Computed values

HSEsol run on Ti4GeC2S (P-6m2), on the lattice of Hf4GeC2S finished: computed bandgap energy = 0.00 eV
r²SCAN run on ZnAuCsSe₂ (Cmme), +1.12% shear strain between [001] and [100] finished: min. optical phonon freq. at Γ (imag. as negative) = 40.86 cm⁻¹, mean high-frequency relative permittivity = 5.323, n_avg (long-wavelength limit, mean over directions) = 2.307
PET-OMat-S (machine-learned potential) run on SnSi₄C (Imm2), at 12 GPa (remark: without LO-TO splitting) finished: highest-frequency Γ mode without LO–TO splitting = 630 cm⁻¹
M05 run on AlGa₃N₃P (R3m), +2% biaxial strain in the (0001) plane finished: computed Eg^dir = 1.754 eV
rigid-ion Morse (force field) run on ordered Mg₀.₈Zn₀.₂O (I4/mmm) finished: min. optical phonon freq. at Γ (imag. as negative) = 127.5 cm⁻¹
HSE06 run on Ga₂Au₂HfBa (P6̄m2) (remark: doubtful: it includes the strain energy of another functional's geometry) finished: formation energy per atom = -0.64 eV/atom
PBEsol run on MgAs₂ (I4₁22) finished: hole effective mass mh* harmonically averaged over directions = 0.243 mₑ, polycrystalline shear modulus in the Voigt-Reuss-Hill approximation = 16.40 GPa, Young's modulus (Voigt–Reuss–Hill average) = 43.45 GPa, C11 = 46.50 GPa, C12 = 37.31 GPa
r²SCAN run on Al₇AgCa₂ (P4̄m2) finished: computed bandgap energy = 0.00 eV